DFT results

r²SCAN predicts that MnP-type PtSi has an interband ε2 (0.5 eV) of 32, an interband ε2 (0.75 eV) of 11, an interband ε2 (1 eV) of 13, an interband ε2 (1.25 eV) of 10, an interband ε2 (1.5 eV) of 9.7 and an interband ε2 (2 eV) of 12.